Within DFT-PBEsol, Ni2AgCu2Al5 in C2/m (+2.4% biaxial strain in the (010) plane) (remark: doubtful) is found to have an energy relative to the unstrained cell of 11.05 meV/atom.